First-principles data

Compound  Space group  Case  Method  Remark  Result
SnO2 (tetragonal, P42/mnm) with 1.04% F occupancy of the O site (5.7×10²⁰ cm⁻³)  -  periodically repeated neutral dopants, lattice constants fixed at the undoped r2SCAN values  r²SCAN  not checked against measurements  spin-orbit correction to the Fermi energy measured from the conduction band minimum of the undoped host with rigid bands at the same electron density -0.001 eV
low-density amorphous structure of InGaZnO4 at 4.75 grams per cubic centimetre  -  O atom (bonded to 2 Ga and 1 Zn; 3.36 Å from the defect) at interstitial H (charge -1; as a hydroxyl; nearest metals Ga at 2.3 Å, Zn at 2.4 Å, In at 2.6 Å, Zn at 2.9 Å and In at 3.0 Å)  HSE06 on r2SCAN geometries  such values missed their lab check; a learned potential made the glass; metals trap two of the electrons, and in HSE06 such forms are almost never as stable as charge +1  ¹⁷O quadrupole coupling constant (C_Q) 4.51 MHz
an O vacancy in amorphous In-Ga-Zn oxide (In:Ga:Zn = 10:1:1)  -  177-atom sample no. 4  HSE06 (relaxed in HSE06) + transition-state theory with r2SCAN prefactors  a learned potential made the glass; not checked against measurements; the highest saddle's energy is only estimated; a lower path may be missing  log D (base 10, D in cm²/s) for the +2 charge state at 100 °C -18.7; log D (base 10, D in cm²/s) for the +2 charge state at 200 °C -15.1; log D (base 10, D in cm²/s) for the +2 charge state at 300 °C -12.8; log D (base 10, D in cm²/s) for the +2 charge state at 400 °C -11.3
*CH3CHCH → *CH3CHC + *H on theta-CuAl2(001) (Al-terminated)  -  -  harmonic transition-state theory on r2SCAN+rVV10//rev-vdW-DF2  the same calculation in rev-vdW-DF2 missed its lab check on barriers  log10 of the forward rate coefficient in s⁻¹ at 200 °C 1.4; log10 of the forward rate coefficient in s⁻¹ at 300 °C 3.6; log10 of the forward rate coefficient in s⁻¹ at 400 °C 5.1; log10 of the reverse rate coefficient in s⁻¹ per surface site at 300 °C, for unit coverages of the reacting species 8.8
the gas-phase reaction Al(N(CH3)2)Br2 → AlHBr2 + CH3NCH2  -  -  transition-state theory on r2SCAN-D4//PBE0-D3(BJ) with Lindemann falloff  the same calculation in ωB97M-V missed its lab check on main-group rates; the saddle lies below the separated products  log10(k/s⁻¹) at 300 °C and 100 Pa N2 -0.4
single Mo atom on suspended graphene with one C vacancy and N substituted at all 3 rim sites  -  at the relaxed adatom position  r2SCAN+rVV10  -  Bader effective charge of Mo, positive for electron loss 1.32 e; Hirshfeld magnetic moment of Mo 1.86 μB; net spin moment 1 μB; minimum Mo–N separation 1.93 angstrom
ZnMe2 adsorbed on hydroxylated wurtzite ZnO(0001), with 5.6 bridging OH per nm²  -  coverage 0.92 per nm², reacted: split into ZnCH3 (on O) and CH3 (on Zn), 1 Zn-C bond opened  ωB97M-V//r2SCAN+rVV10  not checked against measurements; the slab has an unscreened polarization field; other products may be lower  E_ads for reactive adsorption from the gas phase (negative if exothermic) -1.61 eV
the reaction Al(N(CH3)2)3* → Al(N(CH3)2)2* + N(CH3)2* on Al/Ni-terminated NiAl(110)  -  -  r2SCAN+rVV10//rev-vdW-DF2  this method puts whole depositions too far uphill  reaction energy at infinite separation of the adsorbed species 0.35 eV
CHCHO adsorbed on Mo(321)  -  -  RPBE//rev-vdW-DF2  the same calculation in rev-vdW-DF2 missed its lab check  formation energy w.r.t. CH4(g) + H2O(g) + H2(g) 1.73 eV
heterobilayer with MoS2 on top of polar CuBiP2S6  -  2×2 overlayer on a 1×1 polar substrate strained to fit, Cu side up, substrate P↑ (toward MoS2)  optB86b-vdW  not checked against measurements  E_v of MoS2 (vacuum level below the polar layer set to zero) -6.226 eV; CB offset of MoS2 measured from the polar layer's CB edge -0.280 eV; conduction band edge E_c of MoS2 with respect to the vacuum level beneath the polar layer -4.547 eV
bare (111) face of copper  -  bis(ethylcyclopentadienyl)ruthenium adsorbed on a full inhibitor layer of 2,2,6,6-tetramethyl-3,5-heptanedione (enol) (bound by Hthd → C11H19O2* + ½ H2; 1.3 per nm²), in-plane cell area 1.48 nm²  transition-state theory on rev-vdW-DF2//r2SCAN+rVV10  not checked against measurements; the inhibitors move aside, over an unknown barrier; with estimated vibrations  Arrhenius activation energy of molecular desorption at 250 °C 0.54 eV; decadic logarithm of the molecular desorption rate constant in s⁻¹ at 150 °C 11.7; decadic logarithm of the molecular desorption rate constant in s⁻¹ at 250 °C 13.0
Ge dangling bond (Ge_3≡Ge•) with added F near the SiO2/Ge(001) interface  -  distance from interface 1 into the Ge: 0.7 Å  HSE  one site in one model; the site was built around H, so may be tight; a lower structure may be missing; not checked against measurements  E_bind of F (isolated-atom reference, positive = stable against loss of the atom), same charge 0 with and without the atom 4.53 eV; F binding energy with respect to the isolated atom, Fermi energy at the valence-band edge of Ge (positive if binding is favourable) 4.49 eV; F binding energy with respect to the isolated atom, Fermi energy at the centre of the Ge band gap (positive if binding is favourable) 4.15 eV; binding energy referenced to a single F atom in vacuum (n-type limit with E_F at the Ge CBM, positive for exothermic binding) 3.82 eV
Ti at the Ru(0001)/N-terminated wurtzite AlN(000-1) coincidence interface  -  substitution at the most compressed Ru site, coverage one solute per 0.76 nm², 4 and 3 surface cells matched, relative rotation 30°, AlN strained 0.5% and 0.5%  r²SCAN  not checked against measurements; an idealized interface, with no sites tried inside the AlN  segregation energy ΔE_seg from a bulk Ru substitutional site (negative if bound) -0.13 eV
gaseous TaF5(SMe2)⁻  -  doublet, anion of: (dimethyl sulfide)pentafluorotantalum  ωB97X-D3(BJ)  -  highest Hirshfeld atomic spin density on any F atom 0.06; Hirshfeld spin population on the dimethyl sulfide ligand 0.11
HF-induced Si–Si bond scission in the silicon model cluster Si(SiH3)F2–SiH3 in the aqueous phase  -  plus 2 explicit H2O, etchant conc. 1 M, proceeding associatively  ωB97M-V/SMD//B3LYP-D4  this method missed its lab check  gas-phase electronic energy term in the Gibbs free energy barrier ΔG‡ at 25 °C 108.2 kJ/mol; continuum solvation term of the activation Gibbs energy ΔG‡ at 25 °C -72.3 kJ/mol; zero-point energy contribution to the Gibbs free energy of activation at 25 °C 3.5 kJ/mol; finite-temperature enthalpy correction to the Gibbs free energy barrier (without ZPVE) at 25 °C -0.6 kJ/mol; −TΔ‡S (25 °C) 50.4 kJ/mol
amorphous HfO2 with 6.7 × 10¹⁴ OH cm⁻² originally, after conversion of 6.7 × 10¹⁴ cm⁻² of them to Cl  -  reaction OH(surface) + 1/2 Cl2(g) → Cl(surface) + 1/2 O2(g) + 1/2 H2(g), 1.20 nm² slab cell  r2SCAN+rVV10  not checked against measurements; a rebuilt layer, which a real surface needn't reach; one patch of a glass that a learned potential made  mean reaction energy between zero coverage and this coverage 1.44 eV
amorphous In-Ga-Zn oxide (In:Ga:Zn = 1:3:2)  -  O atom (bonded to 2 Ga and 1 Zn; 2.84 Å from the defect) at an O vacancy holding one H (charge -1; as H on metal; the missing O was bonded to 3 Ga; nearest metals Ga at 1.6 Å, Ga at 1.8 Å, Ga at 2.1 Å, Ga at 3.4 Å and Ga at 3.6 Å)  r²SCAN  such values missed their lab check; a learned potential made the glass; metals trap two of the electrons, and in HSE06 such forms are almost never as stable as charge +1  ¹⁷O quadrupole coupling constant (C_Q) 4.94 MHz; electric-field-gradient (EFG) asymmetry η 0.26
CH3CHCHC* → CH3CCHC* + H* on Ru(10-11)  -  -  r2SCAN+rVV10//rev-vdW-DF2  the same calculation in rev-vdW-DF2 missed its lab check  forward activation barrier from the adsorbed reactant 0.28 eV
TiAl3  I4/mmm, No. 139  substitutional tungsten impurity at the aluminum site, energetically preferred site among the inequivalent ones  RPBE on r2SCAN geometries  not checked against measurements  dissolution energy of W with elemental bulk W and Al as reference states 1.22 eV
the reaction Ti(NH)I4* → TiI4* + NH* on N/Ti-terminated TiN(100)  -  -  r2SCAN+rVV10//rev-vdW-DF2  this method puts whole depositions too far uphill; an adsorbed state has a lower form, perhaps behind a barrier  reaction energy at infinite separation of the adsorbed species 2.13 eV
amorphous In-Ga-Zn-O (In:Ga:Zn = 5:1:3)  -  O atom (bonded to 1 In and 3 Zn; 3.45 Å from the defect) at an O vacancy holding two H (charge +2; as one H on metal and a hydroxyl; the missing O was bonded to 3 In and 1 Zn; nearest metals In at 2.0 Å, In at 2.5 Å, In at 2.6 Å, Zn at 2.6 Å and In at 3.6 Å)  HSE06 on r2SCAN geometries  such values missed their lab check; a learned potential made the glass  ¹⁷O quadrupole coupling constant (C_Q) 3.23 MHz
amorphous In-Ga-Zn-O (In:Ga:Zn = 1:4:1)  -  O atom (bonded to 3 Ga; 2.88 Å from the defect) at an O vacancy holding two H (charge +2; as one H on metal and a hydroxyl; the missing O was bonded to 1 In and 2 Ga; nearest metals Ga at 1.6 Å, Ga at 2.0 Å, In at 2.6 Å, Ga at 3.2 Å and Ga at 3.3 Å)  LAK on r2SCAN geometries  such values missed their lab check; a learned potential made the glass  ¹⁷O quadrupole coupling constant (C_Q) 4.39 MHz
gas-phase dissociative ionization e⁻ + CH2(SiMe3)2 → (CH3)2SiCH2Si(CH3)3 + CH3⁺ + 2 e⁻  -  parent molecule: bis(trimethylsilyl)methane  ωB97M-V//ωB97X-D3(BJ)  not checked against measurements  thermodynamic threshold (T = 0 K) 13.75 eV
second intermediate in the aqueous cleavage of the Si-H bond of SiF3-H by HF2⁻  -  3 further explicit waters, etchant at 1 mol/L, associative path; at this point: adduct  B3LYP-D4/C-PCM  -  Si–H_LG distance (LG: leaving group) 1.499 angstrom